First-principles data

Within DFT (PBEsol), IrGa4Al (I4/mcm) is found to have a softest optical mode frequency at q = 0 (negative if unstable) of 86.50 1/cm. Within M06-SX, Cs2CeI6 (P-3m1) is found to have a theoretical minimum direct band gap of 2.302 eV. Within PET-OMat-S (machine-learned potential), Ba2EuSb2 (P-3m1) is found to have a softest optical mode frequency at q = 0 (negative if unstable) of 56.45 1/cm. A sheet of InSe was studied in HSE06@PBE, where its ionization potential (IP) equals 6.37 eV. Within r2SCAN+D3(BJ), NiNb2S4Se2 (C2/m) is found to have a formation energy per atom of -0.96 eV atom⁻¹. Within PET-OMat-S+D3(BJ) (machine-learned potential), ordered Hg0.2Zn0.8S (I-4) is found to have a formation energy per atom of -0.73 eV atom⁻¹. InF3 (R-3c) ((0001)-plane biaxial strain: -3%) was studied in r2SCAN meta-GGA, where its CBM effective mass equals 0.49 m0. SrZrO3 (R3c) (in the SrTiO3 lattice) was studied in DFT-LDA, where its theoretical minimum direct band gap equals 4.154 eV. Within SCAN+rVV10, beta-cristobalite SiO2 (I-42d) is found to have a CBM effective mass of 0.54 m0. As measured, SiO2 (amorphous) has an electron mass of 0.5 m_e (film, tunnelling effective mass, thermally grown thin oxide, Fowler-Nordheim tunnelling). Within PBEsol+DMFT, YCoAl2 (Cmcm) is found to have a largest long-lived d-shell local moment in the paramagnetic state of 0.129 Bohr magnetons, a largest instantaneous d-shell magnetic moment of 1.363 Bohr magnetons and a quasiparticle mass enhancement 1/Z of 1.143. Within r2SCAN meta-GGA, Co5Ni3 (Cmmm) is found to have a unit-cell parameter a of 6.923 Å, a unit cell dimension b of 7.095 Å, a c lattice constant of 3.465 Å, a volumetric mass density of 9.185 g/cm3 and an average nearest-neighbor distance of 2.443 Å. Within DFT (PBEsol), NiAl2B2 (P4/mbm) is found to have a formation energy per atom of -0.20 eV atom⁻¹. Ba3Al2In4 (C2/m) was studied in r2SCAN meta-GGA, where its unit-cell parameter a equals 12.38 Å, its unit cell dimension b equals 5.023 Å, its c lattice constant equals 9.737 Å, its volumetric mass density equals 5.255 g/cm3, its average nearest-neighbor distance equals 3.068 Å and its β angle of the conventional unit cell equals 105.0 degrees. PtNi7B4 (Cmm2) was studied in HSEsol, where its theoretical bandgap equals 0.00 eV. Within PET-MAD-S 1.6 (machine-learned potential), Hf2AuAl (I4/mmm) is found to have an incompressibility of 133 GPa. Within r2SCAN meta-GGA, double perovskite Sr2AlTaO6 (ε = +2% along [110], all other strain components zero) is found to have a strong optical absorption onset E_onset at 10 μm⁻¹ of 4.821 eV, a reflectance (589 nm) of 12.64 %, an index of refraction at 589 nm of 2.104, an imaginary refractive index (589 nm) of 0.000, an index of refraction at 193 nm of 1.641 and an imaginary refractive index (193 nm) of 0.759.